DFT results

formula	system	theory	remark	result
gaseous SF2Cl	name: chlorodifluorosulfur	ωB97M-V//ωB97X-D3(BJ)	not checked against measurements	vertical ionization energy 10.26 eV; electron affinity at the fixed neutral geometry 2.33 eV; anion vertical detachment energy 4.08 eV
gaseous YH2(NH2)	name: amidodihydridoyttrium	CCSD(T)//ωB97X-D3(BJ)	not checked against measurements	vertical ionization energy 9.13 eV; adiabatic ionization energy (AIE) including structural rearrangement of the cation 6.96 eV; electron affinity at the fixed neutral geometry 0.30 eV; AEA 0.65 eV; anion vertical detachment energy 0.80 eV
gaseous Ni(CO)2(PF3)	name: dicarbonyl(trifluorophosphine)nickel	ωB97M-V//ωB97X-D3(BJ)	not checked against measurements; the double hybrid and the other functionals disagree	vertical ionization energy 8.36 eV; ionization energy (adiabatic) 7.64 eV
gaseous ScH3	name: scandium trihydride	ωB97M-V//ωB97X-D3(BJ)	not checked against measurements	vertical ionization energy 10.10 eV; adiabatic ionization energy (AIE) including structural rearrangement of the cation 7.25 eV; electron affinity at the fixed neutral geometry 0.63 eV; AEA 0.90 eV; anion vertical detachment energy 1.12 eV
gaseous CrH2	name: chromium dihydride	CCSD(T)//ωB97X-D3(BJ)	not checked against measurements	vertical ionization energy 8.78 eV; adiabatic ionization energy (AIE) including structural rearrangement of the cation 6.35 eV; electron affinity at the fixed neutral geometry 0.54 eV; AEA 1.29 eV; anion vertical detachment energy 1.60 eV
gaseous C2H2	name: acetylene	ωB97M-V//ωB97X-D3(BJ)	-	vertical ionization energy 11.30 eV; ionization energy (adiabatic) 11.16 eV
gaseous SiS	name: silicon monosulfide	r²SCAN-D4//ωB97X-D3(BJ)	this method's mean absolute error is over its lab check's limit	vertical ionization energy 10.32 eV
gaseous MoBr(CO)3	name: bromotricarbonylmolybdenum	r²SCAN-D4//ωB97X-D3(BJ)	not checked against measurements	vertical ionization energy 8.69 eV; ionization energy (adiabatic) 8.46 eV; electron affinity at the fixed neutral geometry 3.07 eV; AEA 3.54 eV; anion vertical detachment energy 3.79 eV
gaseous NiH	name: nickel monohydride	B2GP-PLYP-D3(BJ)//ωB97X-D3(BJ)	not checked against measurements; spin-contaminated	vertical ionization energy 8.14 eV; ionization energy (adiabatic) 8.14 eV; electron affinity at the fixed neutral geometry 0.49 eV
gaseous Sn(OMe)3	name: trimethoxotin	ωB97M-V//ωB97X-D3(BJ)	not checked against measurements	vertical ionization energy 8.55 eV; ionization energy (adiabatic) 7.63 eV; electron affinity at the fixed neutral geometry 2.29 eV; AEA 3.13 eV; anion vertical detachment energy 3.73 eV
gaseous CoCl2(NH2)	name: amidodichlorocobalt	PBE0-D3(BJ)//ωB97X-D3(BJ)	not checked against measurements	vertical ionization energy 9.81 eV; ionization energy (adiabatic) 9.63 eV; electron affinity at the fixed neutral geometry 3.01 eV; AEA 3.29 eV
gaseous CH2C≡CH	name: propargyl radical	r²SCAN-D4//ωB97X-D3(BJ)	not checked against measurements	vertical ionization energy 8.84 eV; electron affinity at the fixed neutral geometry 0.49 eV; anion vertical detachment energy 1.31 eV
gaseous Nb(OMe)2	name: dimethoxoniobium	r²SCAN-D4//ωB97X-D3(BJ)	not checked against measurements	vertical ionization energy 7.01 eV; ionization energy (adiabatic) 6.97 eV; electron affinity at the fixed neutral geometry 0.21 eV; AEA 0.25 eV; anion vertical detachment energy 0.24 eV
gaseous WOCl4(AsH3)	name: (arsine)tetrachlorooxotungsten	ωB97M-V//ωB97X-D3(BJ)	not checked against measurements	vertical ionization energy 10.38 eV; electron affinity at the fixed neutral geometry 3.41 eV; anion vertical detachment energy 3.90 eV
gaseous Ru(acac)(CO)	name: (acetylacetonato)(carbonyl)ruthenium	PBE0-D3(BJ)//ωB97X-D3(BJ)	not checked against measurements	vertical ionization energy 7.44 eV; ionization energy (adiabatic) 7.12 eV; electron affinity at the fixed neutral geometry 0.98 eV
gaseous MoO2Cl2(OH2)	name: aquadichlorodioxomolybdenum	B2GP-PLYP-D3(BJ)//ωB97X-D3(BJ)	not checked against measurements; spin-contaminated	vertical ionization energy 12.07 eV
gaseous ZnMe(SiMe3)	name: methyl(trimethylsilyl)zinc	B2GP-PLYP-D3(BJ)//ωB97X-D3(BJ)	not checked against measurements	vertical ionization energy 8.19 eV; ionization energy (adiabatic) 7.63 eV
gaseous SnF(NH2)2	name: diamidofluorotin	r²SCAN-D4//ωB97X-D3(BJ)	not checked against measurements	vertical ionization energy 8.28 eV; ionization energy (adiabatic) 7.74 eV; electron affinity at the fixed neutral geometry 1.68 eV; AEA 2.38 eV; anion vertical detachment energy 2.96 eV
gaseous GeF3I	name: trifluoroiodogermane	PBE0-D3(BJ)//ωB97X-D3(BJ)	-	vertical ionization energy 11.02 eV
gaseous MnO2Cl	name: chlorodioxomanganese	ωB97M-V//ωB97X-D3(BJ)	not checked against measurements; the double hybrid and the other functionals disagree; a ground state's spin is unsure; spin-contaminated	vertical ionization energy 11.41 eV; ionization energy (adiabatic) 11.19 eV
gaseous SiF2(OMe)	name: difluoro(methoxo)silicon	B2GP-PLYP-D3(BJ)//ωB97X-D3(BJ)	not checked against measurements	vertical ionization energy 9.38 eV; ionization energy (adiabatic) 7.82 eV; electron affinity at the fixed neutral geometry 1.08 eV; AEA 1.94 eV; anion vertical detachment energy 2.84 eV
gaseous MoBr2(CO)4	name: dibromotetracarbonylmolybdenum	B2GP-PLYP-D3(BJ)//ωB97X-D3(BJ)	not checked against measurements	vertical ionization energy 7.97 eV; ionization energy (adiabatic) 7.87 eV; electron affinity at the fixed neutral geometry 2.56 eV; AEA 3.39 eV; anion vertical detachment energy 4.03 eV
gaseous SiFBr2	name: dibromofluorosilyl radical	PBE0-D3(BJ)//ωB97X-D3(BJ)	not checked against measurements	vertical ionization energy 9.19 eV; electron affinity at the fixed neutral geometry 1.92 eV; AEA 2.85 eV; anion vertical detachment energy 3.61 eV
gaseous SnEtCl3	name: trichloro(ethyl)tin	B2GP-PLYP-D3(BJ)//ωB97X-D3(BJ)	not checked against measurements	vertical ionization energy 10.70 eV; ionization energy (adiabatic) 9.87 eV; electron affinity at the fixed neutral geometry 0.33 eV; AEA 1.74 eV; anion vertical detachment energy 3.12 eV
gaseous LaOCl	name: chlorooxolanthanum	PBE0-D3(BJ)//ωB97X-D3(BJ)	not checked against measurements	vertical ionization energy 8.98 eV; ionization energy (adiabatic) 8.82 eV; electron affinity at the fixed neutral geometry 1.01 eV; AEA 1.00 eV; anion vertical detachment energy 1.13 eV
gaseous ScCl3(CO)	name: carbonyltrichloroscandium	B2GP-PLYP-D3(BJ)//ωB97X-D3(BJ)	not checked against measurements	vertical ionization energy 11.19 eV; ionization energy (adiabatic) 10.60 eV; electron affinity at the fixed neutral geometry 0.99 eV; AEA 1.85 eV; anion vertical detachment energy 2.48 eV
gaseous NiO	name: nickel monoxide	CCSD(T)//ωB97X-D3(BJ)	not checked against measurements	vertical ionization energy 9.19 eV; electron affinity at the fixed neutral geometry 1.41 eV
gaseous SiF2	name: silicon difluoride	ωB97M-V//ωB97X-D3(BJ)	-	vertical ionization energy 11.18 eV; ionization energy (adiabatic) 10.79 eV; AEA 0.20 eV
gaseous TeF	name: tellurium monofluoride	B2GP-PLYP-D3(BJ)//ωB97X-D3(BJ)	not checked against measurements	vertical ionization energy 9.15 eV; ionization energy (adiabatic) 9.11 eV; electron affinity at the fixed neutral geometry 1.95 eV; anion vertical detachment energy 2.12 eV
gaseous Si(OEt)	name: ethoxosilicon	r²SCAN-D4//ωB97X-D3(BJ)	not checked against measurements	vertical ionization energy 6.79 eV; ionization energy (adiabatic) 6.24 eV; electron affinity at the fixed neutral geometry 0.49 eV; AEA 0.62 eV; anion vertical detachment energy 0.74 eV
gaseous BCl2(OSiMe3)	name: dichloro(trimethylsiloxy)borane	r²SCAN-D4//ωB97X-D3(BJ)	not checked against measurements	vertical ionization energy 9.84 eV; ionization energy (adiabatic) 9.44 eV
gaseous WOCl4(OH2)	name: aquatetrachlorooxotungsten	B2GP-PLYP-D3(BJ)//ωB97X-D3(BJ)	not checked against measurements	vertical ionization energy 10.78 eV; ionization energy (adiabatic) 9.88 eV; electron affinity at the fixed neutral geometry 2.98 eV; AEA 3.31 eV; anion vertical detachment energy 3.56 eV